Computed values

Q: What does r2SCAN+rVV10 give for palladium(111)/lanthanum gallate (120) (orthorhombic perovskite type) (remark: this method failed a lab check: a work of adhesion's change between two substrates)?
A: The work of separation W_sep is 1.40 J/m², the min(W_sep, 2γ_metal) is 1.40 J/m² and the wetting angle is 105 °.

Task: estimate the r2SCAN+rVV10 result for barium metasilicate (001)/germanium monosulfide (100).
Answer: work of separation W_sep 0.56 J/m², shortest film–substrate distance 2.03 Å and interfacial dipole energy -1.61 eV

Q: What does r2SCAN+rVV10 give for praseodymium dihydride (111)/lutetium oxide (110) (remark: this method failed a lab check: work of separation)?
A: The work of separation W_sep is 1.08 J/m².

Q: What does r2SCAN+rVV10 give for ZrPtGe(001)/lanthanum dihydride (111)?
A: The work of separation W_sep is 2.84 J/m², the shortest film–substrate distance is 1.73 Å and the Φ(ZrPtGe) − Φ(LaH2) is 1.98 eV.

Q: What does r2SCAN+rVV10 give for molybdenum mononitride (11-20)/ruthenium(10-11)?
A: The work of separation W_sep is 5.01 J/m², the shortest film–substrate distance is 2.04 Å and the Φ(MoN) − Φ(Ru) is -0.95 eV.

Task: estimate the r2SCAN+rVV10 result for platinum diselenide (0001)/holmium(0001).
Answer: work of separation W_sep 2.39 J/m², shortest film–substrate distance 2.73 Å and Φ(PtSe2) − Φ(Ho) 1.59 eV

Q: What does r2SCAN+rVV10 give for Fm-3m NbN(100) on P63/mmc Sm(0001)?
A: The work of separation W_sep is 2.53 J/m², the shortest film–substrate distance is 2.39 Å and the Φ(NbN) − Φ(Sm) is -0.21 eV.

Q: What does r2SCAN+rVV10 give for trititanium aluminide (0001)/barium telluride (100) (remark: this method failed a lab check: work of separation)?
A: The work of separation W_sep is 1.21 J/m².